CoCu5 [C2/m] by OFR2 -> net magnetization 0.26 Bohr magnetons per atom